HSE06 on r2SCAN geometries gives Si:Zn (Fd-3m, [Zn] = 7.7×10²⁰ cm⁻³, 1.56% of Si sites) (periodic array of neutral dopants, at the undoped r2SCAN lattice, no spin-orbit coupling) (remark: not checked against measurements; unreliable, as the coarse k-mesh may polarize the carriers falsely; its carriers are neither clearly free nor bound) a minority-spin CBM minus majority-spin CBM of 0.015 eV. HSE06 on r2SCAN geometries predicts that Mg_B-doped cubic BN (F-43m) at 1.56% B-site occupancy (1.3×10^21 cm^-3) (periodic array of neutral dopants, at the undoped r2SCAN lattice, no spin-orbit coupling) (remark: not checked against measurements; unreliable, as the coarse k-mesh may polarize the carriers falsely; its carriers are neither clearly free nor bound) has a minority-spin CBM minus majority-spin CBM of 0.003 eV. HSE06 on r2SCAN+rVV10 geometries predicts that V-doped 2H-MoSe₂ (P63/mmc, 12.5% of Mo sites substituted, 2.0×10²¹ cm⁻³) (bulk layered crystal, periodic array of neutral dopants, at the undoped r2SCAN+rVV10 lattice, no spin-orbit coupling) (remark: not checked against measurements; unreliable, as the coarse k-mesh may polarize the carriers falsely; its carriers are neither clearly free nor bound) has a minority-spin CBM minus majority-spin CBM of 0.148 eV.